At the HSEsol+SOC level, ZnAgAuPt (space group P4mm) shows a density of states N(E) averaged over approximately EF ± 0.2 eV of 0.230 states/eV per atom and an average vF of 10.79 10⁵ m/s. At the DSH level, Ag replacing Ga in Ga2Se2Te (space group I4_1md) (substituted fraction x = 1/12) shows a theoretical widest gap in the density of states around EF of 1.941 eV and a theoretical gap between the highest occupied and lowest unoccupied levels of 0.000 eV. At the MACE-MPA-0 (machine-learned potential) level, Co2CuFeLa4Ge8 (space group Cm) shows a formation energy per atom of -0.66 eV per atom. According to SCAN, Cd replacing Ga in SnGa2MgAs4 (space group I-42m) (substituted fraction x = 1/10) has a theoretical widest gap in the density of states around EF of 0.586 eV and a theoretical gap between the highest occupied and lowest unoccupied levels of 0.000 eV.